First-principles data

| crystal | space group | theory | mass per unit volume [g cm⁻³] | mean nearest-neighbour distance [Å] | unit-cell edge length a [Å] | unit-cell parameter b [Å] | c lattice constant [Å] | mean separation ⟨d⟩ between phosphorus and its 4 closest neighbors [Å] |
|---|---|---|---|---|---|---|---|---|
| ordered In₀.₅Ga₀.₂₅Al₀.₂₅P | Pmm2 | GGA-PBE | 3.980 | 2.444 | 4.044 | 8.088 | 5.744 | 2.482 |